When HgNa2O2 [I4/mmm, tetragonal] is calculated with HSE06, the computed band gap is 2.95 eV.
We ran DD-RSH-CAM with spin-orbit coupling on WSn3O6 [C2/c, monoclinic] and found that its computed band gap is 3.44 eV.
We ran HSE06 on Sr2Sc2O5 [Ima2] and found that its computed band gap is 4.73 eV.
We ran HSE06 on inverse spinel SnMg2O4 [Imma, orthorhombic] and found that its computed band gap is 4.48 eV.
When GaHf4C2 [P63/mmc, hexagonal] is calculated with r2SCAN, the computed band gap is 0.00 eV.
When InLiGe2O6 [Pbca, orthorhombic] is calculated with HSE06, the computed band gap is 4.56 eV.
We ran HSEsol on Rb16K7CrRh8Cl48 [P1] and found that its computed band gap is 2.08 eV.
We ran HSE06 on Ti24Zn11CdO60 [Imm2, orthorhombic] and found that its computed band gap is 4.68 eV.
When Na5InS4 [P21/m] is calculated with DD-r2SCANH with spin-orbit coupling, the computed band gap is 4.14 eV.
When ZnWB4C16N16 [P-3m1] is calculated with HSE06, the computed band gap is 0.42 eV.
When SnHgNa2Te4 [I-4, tetragonal] is calculated with HSE06, the computed band gap is 1.65 eV.
We ran HSE06+D3 on ZnInAsTe [R3m] and found that its computed band gap is 1.15 eV.